At the rVV10 level, WMo₃SSe₇ (No. 156) (at 1.5 GPa) (remark: without LO-TO splitting) shows a highest phonon wavenumber at q = 0 (without LO–TO splitting) of 412 cm^-1.
At the PET-OMAD-S (machine-learned potential) level, Cs₃RbTe₂ (No. 115) (remark: without LO-TO splitting) shows a highest phonon wavenumber at q = 0 (without LO–TO splitting) of 81 cm^-1.